First-principles data

Within r2SCAN+rVV10, trifluoroacetylacetone (enol) adsorbed on bare NiSi(010), in the setting Pnma, whose b is the shortest axis (coverage 0.89 per nm², intact) (remark: the thin slab distorts; the surface is metastable, as it has a lower form) is found to have an energy cost of deforming the surface to its adsorbed geometry of 0.47 eV, an adsorbate contribution to the deformation energy of 3.37 eV, an interaction energy of the deformed adsorbate and surface of -6.72 eV and a change in nonlocal dispersion energy on adsorption of -0.67 eV.
Within r2SCAN+rVV10, a short-circuited Ag(111)/wurtzite AlN(0001)/Ag(111) capacitor (8 cation planes thick, fcc Ag strained to fit the film, abrupt single-domain model, planes counted from the interface that the polarization points away from) (remark: not checked against measurements; the electrode is strained by up to 5.3%; an electrode reconstructed) is found to have an average cation charge from Bader analysis in cation layer 1 of 2.39 e, an average cation charge from Bader analysis in cation layer 2 of 2.40 e, an average cation charge from Bader analysis in cation layer 3 of 2.40 e, an average cation charge from Bader analysis in cation layer 4 of 2.40 e, an average cation charge from Bader analysis in cation layer 5 of 2.40 e and an average cation charge from Bader analysis in cation layer 6 of 2.40 e.
Within r2SCAN, an In atom (bonded to 6 O; 2.61 Å from the defect) at an O vacancy holding two H (charge +2; as one H on metal and a hydroxyl; the missing O was bonded to 2 Ga and 1 Zn; nearest metals Ga at 2.0 Å, Zn at 2.1 Å, Ga at 2.5 Å, Ga at 3.1 Å and In at 3.4 Å) in InGaZnO$_4$ in the amorphous state (remark: such values missed their lab check, which had only other elements; a learned potential made the glass) is found to have a C_Q(¹¹⁵In) of -132 MHz and an asymmetry parameter η of the electric field gradient tensor of 0.87.
Within HSE06 on r2SCAN geometries, an In atom (bonded to 6 O at 2.12 to 2.29 Å) in amorphous In-Ga-Zn oxide (In:Ga:Zn = 5:1:6) (defect-free, quenched sample 4) (remark: such values missed their lab check, which had only other elements; a learned potential made the glass; the sign means little, as η is near 1) is found to have a C_Q(¹¹⁵In) of 108 MHz.
Within ωB97M-V/SMD//B3LYP-D4, the cleavage of the Si–Ge bond by aqueous HF$_2$⁻ in the Si(GeH$_3$)$_2$(OH)-GeH$_3$ cluster model of SiGe (3 further explicit waters, etchant at 1 mol/L, associative path) (remark: this method missed its lab check; the change with temperature is unreliable; ωB97M-V's barriers for Ge and SiGe are far above those from measured etch rates) is found to have a Gibbs free energy barrier at 80 °C (largest rise from the reactants or any preceding minimum) of 76.2 kJ mol⁻¹ and a decadic logarithm of the Eyring–Polanyi rate per bond in s⁻¹ at 80 °C with etchant at 1 mol dm⁻³ of 1.6.
Within r2SCAN + a Boltzmann size-effect model, Ca$_2$MgPd$_2$ [Immm] ((111) top surface, current along [1-10], single crystal with fully diffuse surfaces) (remark: not checked against measurements; its bulk resistivity comes from a calculation that missed its lab check) is found to have a resistivity of a 5 nm wide square wire at 295 K of 32.2 μΩ·cm, a resistivity of a 10 nm wide square wire at 295 K of 19.7 μΩ·cm and a resistivity of a 20 nm wide square wire at 295 K of 13.2 μΩ·cm.
Within PBEsol, Rh [Fm-3m] (remark: not checked against measurements) is found to have a (ħω_p)² of 105 eV².
WCl$_6$(ads) on a-Al$_2$O$_3$, OH site density 7.2 /nm² (coverage 0.90 per nm², intact) was studied in rev-vdW-DF2//r2SCAN+rVV10 (remark: not checked against measurements; one small patch, and a learned potential made the glass; the surface is metastable, as it has a lower form; a bond of the surface opens), where its adsorption energy (negative if bound) equals -0.69 eV.
Cu [Fm-3m] (in shear on (110) along [001], other stresses relaxed) was studied in r2SCAN, where its ΔV/V$_0$ at shear strain γ = 1.4% equals 0.0 %, its ΔV/V$_0$ at shear strain γ = 3.5% equals 0.1 %, its ΔV/V$_0$ at shear strain γ = 7% equals 0.4 %, its ΔV/V$_0$ at shear strain γ = 10.5% equals 1.0 %, its ΔV/V$_0$ at shear strain γ = 14% equals 1.7 % and its ΔV/V$_0$ at shear strain γ = 17.5% equals 2.6 %.
Within DD-r2SCAN, a Li dopant on an In site (LiIn) in zinc-blende InP [F-43m] (net spin 1 μB at charge -1 and 0 μB at charge -2) is found to have a generalized coordinate change ΔQ, charge states -1/-2 of 2.36 amu^½ Å and a peak atomic displacement for the -1/-2 charge-state pair of 0.16 Å.
the reaction Al(CH3CH(CH2)CH3)2F* → Al(CH3CH(CH2)CH3)F* + CH3CH(CH2)CH3* on Al-terminated Al3Ti(110) was studied in rev-vdW-DF2 (remark: this method missed its lab check), where its intrinsic activation energy of the surface step, from the adsorbed reactant equals 0.23 eV and its transition-state energy relative to the gas-phase reactant equals -1.36 eV.
Within LAK on r2SCAN geometries, a Zn atom (bonded to 4 O; 2.89 Å from the defect) at interstitial H (charge +1; as a hydroxyl; nearest metals Zn at 2.5 Å, Zn at 2.6 Å, In at 2.8 Å, Zn at 2.9 Å and Zn at 3.0 Å) in amorphous In-Ga-Zn oxide (In:Ga:Zn = 2:1:2) (remark: such values missed their lab check; a learned potential made the glass) is found to have a ⁶⁷Zn quadrupolar coupling constant C_Q of 25.3 MHz.
Within collision-limit rate theory on PW6B95-D3(BJ)//ωB97X-D3(BJ), gas-phase ligand exchange between Nb(CH$_3$O)$_5$ and Al(CH$_3$)$_3$ to form Nb(CH$_3$O)$_4$(CH$_3$) and Al(CH$_3$O)(CH$_3$)$_2$ (remark: not checked against measurements; no saddle was found, and the real rate may be far lower; the pair may be trapped as a complex) is found to have a log10 of an upper bound on the high-pressure-limit rate coefficient in cm³ molecule⁻¹ s⁻¹ at 100 °C of -9.5, a log10 of an upper bound on the high-pressure-limit rate coefficient in cm³ molecule⁻¹ s⁻¹ at 200 °C of -9.5, a log10 of an upper bound on the high-pressure-limit rate coefficient in cm³ molecule⁻¹ s⁻¹ at 300 °C of -9.4 and a log10 of an upper bound on the high-pressure-limit rate coefficient in cm³ molecule⁻¹ s⁻¹ at 400 °C of -9.4.
The reaction Ru(EtCp)2 → C14H17Ru* + H* (by C-H scission; Ru(EtCp)2 = bis(ethylcyclopentadienyl)ruthenium) at a full inhibitor layer of butanethiol (bound by BuSH + OH* → C4H9S* + H2O; 5.7 per nm²), less one molecule per cell, on wurtzite-structure (B4) CoO(0001) with 5.7 bridging OH per nm², standing in for the native oxide of cobalt (1.40 nm² cell) was studied in optB88-vdW//r2SCAN+rVV10 (remark: not checked against measurements; from a constrained structure, not a true saddle; this method nearly closes the oxide's gap), where its E$_{TS}$ relative to the separated reactants equals 2.52 eV, its activation barrier relative to the adsorbed state equals 3.33 eV and its inhibitor-induced shift in transition-state energy (inhibited minus uninhibited surface, each at its best site) equals 2.55 eV.
Within PBEsol on HSE06 geometries, interstitial Ge in zinc-blende SiGe [F-43m] (an ordered alloy, charge +1, spin 1/2, about Cs symmetry, nucleus: Si with 4 Ge at 2.40 to 2.41 Å, 4.62 Å from the atom with the most spin) (remark: this charge is never the stable one; the isotropic part lacks core polarization) is found to have an isotropic part of the ²⁹Si hyperfine tensor of -67.9 MHz and a silicon-29 dipolar hyperfine coupling constant (A∥ − A$_{iso}$)/2 of -2.38 MHz.
Within rev-vdW-DF2, the reaction Ti(N(CH3)2)3(Cp)* → Ti(N(CH3)2)2(Cp)* + N(CH3)2* on Si-terminated C54-TiSi2(111) (remark: this method puts whole depositions too far uphill) is found to have a reaction energy for separately adsorbed reactants and products of -1.01 eV.